{"formula": "orthorhombic Ca2NiSi", "sg": "Amm2", "case": "double counting: fixed, bands: r2scan, kelvin: 600", "xc": "r²SCAN+DMFT at 600 K with a fixed double counting", "magnetic-ion contribution to the states at the poorer edge of the DMFT gap (0 if there is no gap or a wide band sets it) [%]": 0.00}